First-principles data

crystal, symmetry, case, method, result
AgZnGa, -, "(11-20) film, about 9 Å thick, with Au for the outermost Ag", DFT-HSE06, electron work function 4.5 eV
LiAg2PSe4, I-42m, -, DFT-HSE06, "median photon energy of the optical transitions 6.014 eV; E_mix (ref. Li3PSe4 and Ag3PSe4, both I-42m) 3.477 meV per atom"